Calculated properties

r2SCAN gives orthorhombic Y4PdAl3 (space group #25) a heat of formation of -0.58 eV atom⁻¹.

r2SCAN predicts that orthorhombic CdPbBiSb (space group #24) has a heat of formation of 0.04 eV atom⁻¹.

r2SCAN predicts that cubic CdSnBi2 (space group #225) has a heat of formation of 0.20 eV atom⁻¹.

PET-OMAD-S (machine-learned potential) predicts that Au2C3S3 (space group P-1) has a heat of formation of 0.13 eV atom⁻¹.